DFT results

K₂Mg(SeO₃)₂ (space group R3̄m) | DFT (r2SCAN) | single-axis rms displacement u_rms (K, 0 K): 0.063 Å | single-axis rms displacement u_rms (Mg, 0 K): 0.053 Å | single-axis rms displacement u_rms (Se, 0 K): 0.039 Å | single-axis rms displacement u_rms (O, 0 K): 0.064 Å
ZnNiPtO₄ (space group Imma) | r2SCAN+U | single-axis rms displacement u_rms (Zn, 0 K): 0.041 Å | single-axis rms displacement u_rms (Ni, 0 K): 0.038 Å | single-axis rms displacement u_rms (Pt, 0 K): 0.025 Å | single-axis rms displacement u_rms (O, 0 K): 0.050 Å
Ca₇SnN₆ (space group Ibam) | DFT (r2SCAN) | single-axis rms displacement u_rms (Ca, 0 K): 0.050 Å | single-axis rms displacement u_rms (Sn, 0 K): 0.032 Å | single-axis rms displacement u_rms (N, 0 K): 0.063 Å
HoIn₃ (space group Pm3̄m) | DFT (r2SCAN) | single-axis rms displacement u_rms (Ho, 0 K): 0.035 Å | single-axis rms displacement u_rms (In, 0 K): 0.041 Å